Simulation summary

Within rev-vdW-DF2//r²SCAN+rVV10, the reaction [C2H5S]* + Mo(CO)6 → [C2H5S]Mo(CO)5* + CO at a full inhibitor layer of ethanethiol (bound by EtSH → C2H5S* + ½ H2; 5.9 per nm²) on bare molybdenum(110) (1.54 nm² cell) (remark: not checked against measurements; from a constrained structure, not a true saddle) is found to have an apparent activation energy relative to the separated reactants of 3.92 eV and a barrier height measured from the adsorbed state of 4.30 eV.

Within r²SCAN+rVV10, the reaction MoO2Cl2 → MoOCl2* + O* at a full inhibitor layer of butanethiol (bound by BuSH → C4H9* + S* + ½ H2; 2.7 per nm²) on bare tungsten(110) (1.48 nm² cell) (remark: not checked against measurements; from a constrained structure, not a true saddle; the inhibitors move aside, over an unknown barrier) is found to have an apparent activation energy relative to the separated reactants of -3.30 eV and a change in transition-state energy due to the inhibitor (inhibited − uninhibited, most favorable site on each) of 1.72 eV.

Within optB88-vdW//r²SCAN+rVV10, the reaction O-H* + Ru(tmm)(CO)3 → O-Ru(CO)3(tmm·H)* (Ru(tmm)(CO)3 = tricarbonyl(trimethylenemethane)ruthenium) at a full inhibitor layer of acetic acid (bound by AcOH + OH* → C2H3O2* + H2O; 3.4 per nm²), less one molecule per cell, on amorphous WO3 with 4.1 OH per nm² (a model of tungsten's native oxide) (1.46 nm² cell) (remark: not checked against measurements; from a constrained structure, not a true saddle; one patch of a glass that a learned potential made) is found to have an apparent activation energy relative to the separated reactants of 0.09 eV, a barrier height measured from the adsorbed state of 1.04 eV and a change in transition-state energy due to the inhibitor (inhibited − uninhibited, most favorable site on each) of -0.03 eV.

The reaction O-H* + HfCp2Me2 → O-Hf(C5H5)Me2* + CpH (HfCp2Me2 = bis(cyclopentadienyl)dimethylhafnium) at a full inhibitor layer of (dimethylamino)trimethylsilane (bound by SiMe3(NMe2) + H* → SiC3H9* + C2H7N; 2.5 per nm²), less one molecule per cell, on amorphous HfO2 with 6.7 OH/nm² (1.19 nm² cell) was studied in HSE06-D3(BJ)//r²SCAN+rVV10 (remark: not checked against measurements; from a constrained structure, not a true saddle; one patch of a glass that a learned potential made), where its apparent activation energy relative to the separated reactants equals 1.27 eV, its barrier height measured from the adsorbed state equals 2.55 eV and its change in transition-state energy due to the inhibitor (inhibited − uninhibited, most favorable site on each) equals 1.40 eV.

The reaction Si-O + H2O → Si-OH + H-O of one molecule with one Si-O bond in low-density a-SiO2 (at one 1.63 Å bond picked as typical, with the attacked Si bonded to 4 O, and the leaving O to 2 Si at an angle of 136° to the bond) was studied in PBE0-D3(BJ) on r²SCAN+rVV10 geometries (remark: barely checked against measurements; the glass is a bond-switching model; probably about 0.2 eV too low, to judge by coupled cluster on molecules), where its energy of the transition state with respect to the separated reactants (free molecule and glass) equals 1.38 eV and its ETS − E(lowest state of the molecule beside the bond) equals 1.43 eV.

The reaction Ru(tmm)(CO)3 → Ru(tmm)(CO)2* + CO (Ru(tmm)(CO)3 = tricarbonyl(trimethylenemethane)ruthenium) at a full inhibitor layer of butylphosphonic acid (bound by BuPO3H2 + OH* → PC4H10O3* + H2O; 5.4 per nm²) on amorphous Al2O3 with 7.2 OH/nm² (1.11 nm² cell) was studied in r²SCAN+rVV10 (remark: not checked against measurements; a structure isn't fully relaxed; a surface atom is drawn up, over an unknown barrier; from a constrained structure, not a true saddle; one patch of a glass that a learned potential made; the reference layer relaxed to a lower form; the slab has a lower form), where its apparent activation energy relative to the separated reactants equals 14.97 eV, its barrier height measured from the adsorbed state equals 15.54 eV and its change in transition-state energy due to the inhibitor (inhibited − uninhibited, most favorable site on each) equals 14.18 eV.

Within r²SCAN+rVV10, the etch step (*Si)SiCl3 + Cl(g) → *Si• + SiCl4(g) (Cl• breaking the last Si-Si back bond; once the site has reacted with 2 HCl) on Si(111), with one H on each top Si atom (1.15 nm² cell) (remark: this method missed its lab check on barriers; a barrierless path may exist; its electronic state is in doubt; semilocal DFT tends to lower or remove radicals' barriers; the path was followed in a higher electronic state; without the halogen atom's spin-orbit coupling) is found to have an ETS relative to the separated reactants of -0.03 eV.

The reaction CoCp2 → Co(C5H5)* + C5H5* (CoCp2 = bis(cyclopentadienyl)cobalt) at a full inhibitor layer of aniline (bound by aniline → C6H6N* + ½ H2; 2.0 per nm²) on bare cobalt(0001) (1.47 nm² cell) was studied in optB88-vdW//r²SCAN+rVV10 (remark: not checked against measurements; a surface atom is drawn up, over an unknown barrier; from a constrained structure, not a true saddle; the true top may be higher), where its apparent activation energy relative to the separated reactants equals 1.72 eV and its change in transition-state energy due to the inhibitor (inhibited − uninhibited, most favorable site on each) equals 2.55 eV.

The reaction Si-CH3 + HBr → Si-Br + CH4 of one molecule with one Si-CH3 bond in methyl-terminated OSG (SiCOH) with Me/Si ≈ 0.67 (Si27C18O45H54 cell) (at one 1.85 Å bond picked for a low product, with the attacked Si bonded to 3 O and 1 C, and the leaving C to 3 H and 1 Si at angles of 111°, 111° and 111° to the bond) was studied in rev-vdW-DF2 on r²SCAN+rVV10 geometries (remark: barely checked against measurements; the glass is a bond-switching model; probably about 0.2 eV too low, to judge by coupled cluster on molecules), where its energy of the transition state with respect to the separated reactants (free molecule and glass) equals 1.49 eV and its ETS − E(lowest state of the molecule beside the bond) equals 1.57 eV.

The reaction Mo(C6H6)2 → C12H11Mo* + H* (by C-H scission, on the surface's metal atoms) at a full inhibitor layer of acetic acid (bound by AcOH → C2H3O2* + ½ H2; 5.6 per nm²) on bare TiN(100) surface (1.78 nm² cell) was studied in optB88-vdW//r²SCAN+rVV10 (remark: not checked against measurements; a structure isn't fully relaxed; from a constrained structure, not a true saddle), where its apparent activation energy relative to the separated reactants equals 3.89 eV and its change in transition-state energy due to the inhibitor (inhibited − uninhibited, most favorable site on each) equals 3.58 eV.

The reaction RuCp2 → C10H9Ru* + H* (by C-H scission; RuCp2 = bis(cyclopentadienyl)ruthenium) at a full inhibitor layer of ethanol (bound by EtOH → C2H5O* + ½ H2; 5.7 per nm²) on bare ruthenium(0001) (1.57 nm² cell) was studied in r²SCAN+rVV10 (remark: not checked against measurements; an unconfirmed saddle; the inhibitors move aside, over an unknown barrier), where its apparent activation energy relative to the separated reactants equals 0.51 eV and its change in transition-state energy due to the inhibitor (inhibited − uninhibited, most favorable site on each) equals 2.59 eV.

The reaction O-H* + Hf(NMe2)4 → O-Hf(NMe2)3* + HNMe2 (Hf(NMe2)4 = tetrakis(dimethylamido)hafnium) at a full inhibitor layer of pyridine (bound by pyridine + H* → C5H6N*; 1.4 per nm²) on amorphous TiO2 with 4.1 OH/nm² (1.46 nm² cell) was studied in HSE06-D3(BJ)//r²SCAN+rVV10 (remark: not checked against measurements; from a constrained structure, not a true saddle; one patch of a glass that a learned potential made; the reference layer relaxed to a lower form), where its apparent activation energy relative to the separated reactants equals -1.33 eV, its barrier height measured from the adsorbed state equals 0.52 eV and its change in transition-state energy due to the inhibitor (inhibited − uninhibited, most favorable site on each) equals 1.00 eV.

Within r²SCAN+rVV10, the reaction N-H* + HfCl4 → N-HfCl3* + HCl at a full inhibitor layer of dichlorodimethylsilane (bound by SiMe2Cl2 + H* → SiC2H6Cl* + HCl; 2.6 per nm²) on amorphous Si3N4 surface with 4.3 NH2 nm⁻² and 4.3 NH nm⁻² (1.16 nm² cell) (remark: not checked against measurements; its edge-sharing tetrahedra may be unusually reactive; one patch of a glass that a learned potential made; the slab has a lower form) is found to have an apparent activation energy relative to the separated reactants of 0.69 eV, a barrier height measured from the adsorbed state of 1.37 eV, a change in transition-state energy due to the inhibitor (inhibited − uninhibited, most favorable site on each) of 1.98 eV, an energy of the adsorbed products relative to the separated reactants of -0.11 eV and a reaction energy from the separated reactants to the separated products of 0.23 eV.

Within r²SCAN on r²SCAN+rVV10 geometries, the reaction Si-O + HF → Si-F + H-O of one molecule with one Si-O bond in amorphous Hf2Si2O5N2 network (lowest found in a search over such bonds) (remark: barely checked against measurements; a learned potential made the glass; probably about 0.2 eV too low, to judge by coupled cluster on molecules; the search is unsure in glasses with a metal; the molecule may have easier ways to react; the attacked bond doesn't fully break) is found to have an energy of the transition state with respect to the separated reactants (free molecule and glass) of -0.33 eV.

The reaction Si-H + NH3 → Si-NH2 + H2 of one molecule with one Si-H bond in Si46N32C26H28 model of a-SiCN:H at 21 at% H (at one 1.48 Å bond picked as typical, with the attacked Si bonded to 1 H, 1 N and 2 C, and the leaving H to 1 Si) was studied in r²SCAN on r²SCAN+rVV10 geometries (remark: barely checked against measurements; the glass is a bond-switching model; this glass's gap and easiest reactions may be those of defects; probably about 0.2 eV too low, to judge by coupled cluster on molecules), where its energy of the transition state with respect to the separated reactants (free molecule and glass) equals 2.20 eV and its ETS − E(lowest state of the molecule beside the bond) equals 2.34 eV.

The reaction Si-CH3 + HF → Si-F + CH4 of one molecule with one Si-CH3 bond in organosilicate glass (SiCOH) with one methyl group to each Si (modelled as Si22C22O33H66) (at one 1.85 Å bond picked for a low transition state, with the attacked Si bonded to 2 O and 2 C, and the leaving C to 3 H and 1 Si at angles of 111°, 111° and 113° to the bond) was studied in r²SCAN on r²SCAN+rVV10 geometries (remark: barely checked against measurements; the glass is a bond-switching model; probably about 0.2 eV too low, to judge by coupled cluster on molecules), where its energy of the transition state with respect to the separated reactants (free molecule and glass) equals 1.36 eV and its ETS − E(lowest state of the molecule beside the bond) equals 1.75 eV.